Calculated properties

α-cristobalite SiO2(101) surface with 4.9 single silanol groups per nm², N atom (in H2HfI2N; bonded to 2 H and Hf; accepting an H bond from O) of the adsorbed product of the step O-HfI3* + NH3 → O-HfI2(NH2)* + HI (earlier: HfI4 binds at O-H and loses I as HI), adsorbed at a surface density of 0.61 × 10¹⁴ per cm² by r2SCAN+rVV10 (remark: the product may have lower forms) -> N-H bond distance 1.01 Å, N-Hf bond distance 2.04 Å, d(H···A) of the H-bond accepted from O 1.82 Å, height h above the top non-H atom of the adsorbate-free slab 1.4 Å
(0001) surface of β-Si3N4 with NH2 and NH coverages of 6.0 and 6.0 nm⁻², surface N atom (bonded to 2 H, and to O of the adsorbate; accepting an H bond from N; 0.6 Å above the adsorbate-free surface's top heavy atom) beside reacted atomic O (turned into H2NO (with NH2 from the slab, on Si)), adsorbed at a surface density of 0.67 × 10¹⁴ per cm² by r2SCAN+rVV10 (remark: other products may be lower) -> N-H bond distance 1.02 Å, bond length between surface N and adsorbate O 1.44 Å, d(H···A) of the H-bond accepted from N 1.98 Å